Q: What does v2-sregTM give for Sr3NbFe2O9 (space group P-3m1)?
A: The DOS within ~0.4 eV of EF is 0.233 states/eV per atom, the spin polarization near the Fermi level is -49.89 % and the max. atomic spin moment ms is 3.132 Bohr magnetons.

Task: estimate the SG4 result for a neutral Pt vacancy defect (VPt) in PtNi3Al4 intermetallic (space group I4/mmm) (simulation box of 32 atoms).
Answer: DOS within ~0.4 eV of EF 0.439 states/eV per atom

Q: What does r²SCAN+rVV10 give for a substitutional Bi impurity at the Zr site (BiZr) in ordered Zr0.5Ti0.5Te2 (space group P2/m) (1/4 substitution)?
A: The DOS within ~0.4 eV of EF is 0.291 states/eV per atom.

Q: What does DFT (PBEsol) give for Ge substituting for Ga (site 2 of 7) in InGa7As8 (space group Pm) (1 in 14)?
A: The theoretical E_gap (HOMO-LUMO) is 0.000 eV.